Simulation summary

bare Cu(111), ordered monolayer of the sulfonic acid C18H38O3S (R-SO3H → RSO3* + ½ H2, R = octadecyl), 3.64 molecules per nm², 1 per cell
functional: r2SCAN+rVV10 on rev-vdW-DF2 geometries
remark: this kind of calculation missed its lab check; such changes were mostly too negative
Φ$_{coated}$ − Φ$_{uncoated}$: 0.00 eV

bare Mo(110), ordered monolayer of the thiol C10H5F17S (R-SH → RS* + ½ H2, R = 1H,1H,2H,2H-perfluorodecyl), 2.38 molecules per nm², 1 per cell
functional: optB88-vdW on rev-vdW-DF2 geometries
remark: this kind of calculation missed its lab check; such changes were mostly too negative; noisy by about 0.05 eV
Φ$_{coated}$ − Φ$_{uncoated}$: 0.01 eV

bare monoclinic WO3(001), ordered monolayer of the sulfonic acid C8H18O3S (R-SO3H → RSO3* + H*, R = octyl, H* on a surface anion), 1.84 molecules per nm², 1 per cell
functional: rev-vdW-DF2
remark: this kind of calculation missed its lab check; such changes were mostly too negative; protons moved, so the layer isn't quite the equation's product
coating-induced vacuum level shift without band bending: -0.75 eV

bare (111)-oriented gold surface, ordered monolayer of the carboxylic acid C9H18O2 (R-COOH → RCOO* + ½ H2, R = octyl), packing density 4.58 molecules/nm², 1 per supercell
functional: r2SCAN+rVV10 on rev-vdW-DF2 geometries
remark: this kind of calculation missed its lab check; such changes were mostly too negative; without the herringbone reconstruction
Φ$_{coated}$ − Φ$_{uncoated}$: -0.75 eV

bare Co(0001), ordered monolayer of the carboxylic acid C13H26O2 (R-COOH → RCOO* + ½ H2, R = dodecyl), 4.76 molecules per nm², 1 per cell
functional: rev-vdW-DF2
remark: this kind of calculation missed its lab check; such changes were mostly too negative
Φ$_{coated}$ − Φ$_{uncoated}$: -1.61 eV

bare m-HfO$_2$(001) surface, ordered monolayer of the carboxylic acid C3H6O2 (R-COOH → RCOO* + H*, R = ethyl, H* on a surface anion), packing density 3.79 molecules/nm², 1 per supercell
functional: rev-vdW-DF2
remark: this kind of calculation missed its lab check; such changes were mostly too negative; includes a rearrangement of the surface
coating-induced vacuum level shift without band bending: -1.95 eV

SiO$_2$(101) (α-cristobalite, 4.9 single Si-OH/nm²), ordered monolayer of the silanetriol C11H27NO3Si (O-H* + R-Si(OH)3 → O-Si(OH)2R* + H2O, R = 11-aminoundecyl), packing density 2.45 molecules/nm², 1 per supercell
functional: BEEF-vdW on rev-vdW-DF2 geometries
remark: this kind of calculation missed its lab check; such changes were mostly too negative; the silanes aren't cross-linked
coating-induced vacuum level shift without band bending: 0.60 eV

bare (111)-oriented silver surface, ordered monolayer of the thiol C18H38S (R-SH → RS* + ½ H2, R = octadecyl), packing density 4.63 molecules/nm², 1 per supercell
functional: BEEF-vdW on rev-vdW-DF2 geometries
remark: this kind of calculation missed its lab check; without the metal adatoms that real thiolates bind; such changes were mostly too negative
Φ$_{coated}$ − Φ$_{uncoated}$: -0.35 eV

clean TiN(100) surface, ordered monolayer of the phosphonic acid C6H7O3P (R-PO(OH)2 → RPO3* + H2, R = phenyl), packing density 4.48 molecules/nm², 2 per supercell
functional: optB88-vdW on rev-vdW-DF2 geometries
remark: this kind of calculation missed its lab check; such changes were mostly too negative; noisy by about 0.05 eV
Φ$_{coated}$ − Φ$_{uncoated}$: 0.49 eV

clean Cu$_2$O(111) surface, ordered monolayer of the thiol C4H10S (R-SH → RS* + H*, R = butyl, H* on a surface anion), packing density 4.84 molecules/nm², 3 per supercell
functional: rev-vdW-DF2
remark: this kind of calculation missed its lab check; such changes were mostly too negative; a non-stoichiometric surface may be more stable; the molecules pull a cation off the surface, and may etch it
coating-induced vacuum level shift without band bending: -1.07 eV

bare W(110), ordered monolayer of the carboxylic acid C13H26O2 (R-COOH → RCOO* + ½ H2, R = dodecyl), 3.54 molecules per nm², 1 per cell
functional: optB88-vdW on rev-vdW-DF2 geometries
remark: this kind of calculation missed its lab check; such changes were mostly too negative; noisy by about 0.05 eV; a carboxylate has bent over, and binds through its carbon too; a packing with broken molecules is lower, so the layer may not last
Φ$_{coated}$ − Φ$_{uncoated}$: -1.00 eV

bare α-Al2O3(0001), ordered monolayer of the alcohol C10H5F17O (R-OH → RO* + H*, R = 1H,1H,2H,2H-perfluorodecyl, H* on a surface anion), 2.56 molecules per nm², 1 per cell
functional: BEEF-vdW on rev-vdW-DF2 geometries
remark: this kind of calculation missed its lab check; such changes were mostly too negative
coating-induced vacuum level shift without band bending: -0.18 eV